First-principles data

According to PBEsol+DMFT, a film, in (101̄0) orientation, of CrAg₂O₂ (~10 Å thick, outermost Ag replaced by Au) has a largest lasting magnetic moment of any d shell in the paramagnetic regime of 2.877 μB and a largest unscreened (instantaneous) d-shell local moment of 3.037 μB. At the PBEsol+DMFT level, CuAgF₃ in Pnma, No. 62 shows a largest lasting magnetic moment of any d shell in the paramagnetic regime of 0.962 μB and a largest unscreened (instantaneous) d-shell local moment of 0.982 μB. According to PBEsol+DMFT, V substituting for Ga in zinc-blende GaAs in F-43m (1 in 16) has a largest lasting magnetic moment of any d shell in the paramagnetic regime of 2.241 μB and a largest unscreened (instantaneous) d-shell local moment of 2.583 μB. At the PBEsol+DMFT level, a neutral nitrogen vacancy in CrN₂ in P6₃/mmc, No. 194 (supercell of 54 atoms) shows a largest lasting magnetic moment of any d shell in the paramagnetic regime of 0.327 μB and a largest unscreened (instantaneous) d-shell local moment of 1.892 μB.